* the gas-phase reaction In(OAc)3 → In(OAc)2 + OAc: PBE0-D3(BJ) (remark: not checked against measurements) bond strength as the dissociation enthalpy at T = 298 K 379.6 kJ/mol, entropy change of the reaction at 298 K and 1 bar 192 J/(mol K)
* gas-phase reaction SiMe3(NHSiMe3) → SiMe3 + NHSiMe3: ωB97M(2)//PBE0-D3(BJ) (remark: not checked against measurements) bond strength as the dissociation enthalpy at T = 298 K 488.7 kJ/mol